First-principles data

magnesium telluride, slab model of the (10-10) surface, around 12 angstroms thick, outermost tellurium swapped out for selenium; DFT (PBE); mean nearest-neighbour distance: 2.662 Å; geometric thickness (center to center of the outermost atoms): 8.947 Å; distance from a substituted site to the nearest host atom in the film: 2.478 Å
trigonal TiPI (No. 156); DFT-LDA; heat of formation: -0.81 eV per atom
Ru3RhCo2Al6 (P2/m), (100) surface, 18.6 Å film; DFT (PBEsol); specific surface energy: 2.56 J m-2
tetragonal NbTaN (100) surface (No. 129), d_slab = 6.3 Å; r2SCAN meta-GGA; specific surface energy: 2.61 J m-2
CdI2-type FeBr2 (P-3m1); DFT (PBE); N(E) within ~0.2 eV of EF: 1.059 states/eV per atom; average Fermi velocity: 1.032 10⁵ m/s; spin polarisation of the electronic states near the Fermi level: -100 %; maximum spin magnetic moment on a single atom: 3.362 μB; vs expt.: ordered moment = 4.4 μB (hexagonal, for Fe, neutron diffraction)
TiSiGe (P2/c), (001) surface, 8.4 Å film; revPBE; work function Φ: 3.64 eV
monoclinic BiYCd2O4Br2 (No. 6); HSE06@PBE; theoretical bandgap energy: 3.94 eV
Nb3Mo3C5N (P31m); SevenNet-l3i5 (machine-learned potential); C44: 68.80 GPa; Hill-averaged Poisson ratio: 0.314
trigonal TaSiC2 (No. 156); DFT (PBEsol); N(E) within ~0.4 eV of EF: 0.257 states/eV per atom
SnGeS2Te2, isolated sheet; revPBE+D3; N(E) within ~0.4 eV of EF: 0.457 states/eV per atom
orthorhombic MoW2S3O6 (No. 65); DFT (PBEsol); average distance from S to its 2 nearest neighbors: 2.278 Å
SnGeSi14 (Cm); DFT (PBEsol); volume per atom: 20.9 A^3/atom
monoclinic Cd4ZnSSe2Te2 (No. 8); PET-OMat-S (machine-learned potential); modulus of rigidity (Hill average): 16.59 GPa; aggregate Young's modulus Y (VRH): 44.08 GPa; largest normal-mode wavenumber at the simulation cell's Brillouin-zone center: 264.9 cm^-1; mixing enthalpy with respect to Cm Zn5SSe2Te2 and Cm Cd5SSe2Te2: 7.920 meV per atom; Hill-averaged Poisson ratio: 0.328; aggregate compressional wave velocity VP: 3.497 km/s
magnesite (magnesium carbonate); MS2; theoretical largest energy gap near the Fermi level: 5.526 eV; theoretical ε(lowest unoccupied) − ε(highest occupied): 5.526 eV
rhombohedral CrAuO2 (No. 166); WC; theoretical largest energy gap near the Fermi level: 0.627 eV; theoretical ε(lowest unoccupied) − ε(highest occupied): 0.627 eV
orthorhombic Zr2O3Se (No. 25); HSE06@PBE; theoretical largest energy gap near the Fermi level: 2.548 eV; theoretical ε(lowest unoccupied) − ε(highest occupied): 2.548 eV